Computed values

compound; system; method; remark; result
amorphous oxide with a metal composition of In:Ga:Zn = 4:2:3; "In atom (bonded to 6 O; 3.20 Å from the defect) at interstitial H (charge -1; as a hydroxyl; nearest metals Zn at 2.3 Å, Zn at 2.3 Å, Zn at 2.5 Å, In at 2.7 Å and In at 3.1 Å)"; HSE06 on r²SCAN geometries; "such values missed their lab check, which had only other elements; a learned potential made the glass; it may ionize in a larger cell; metals trap two of the electrons, and in HSE06 such forms are almost never as stable as charge +1"; quadrupole coupling C_Q of ¹¹⁵In 139 MHz
amorphous In-Ga-Zn oxide (In:Ga:Zn = 3:2:1); "In atom (bonded to 6 O and 1 H; to 6 O without the defect; 2.00 Å from the defect) at interstitial H (charge -1; as H on metal; nearest metals In at 1.7 Å, In at 2.0 Å, Ga at 2.6 Å, Ga at 2.7 Å and Ga at 3.5 Å)"; DFT-r2SCAN; "such values missed their lab check, which had only other elements; a learned potential made the glass; usually not the lowest form at this charge"; "quadrupole coupling C_Q of ¹¹⁵In 165 MHz; field-gradient asymmetry η 0.30"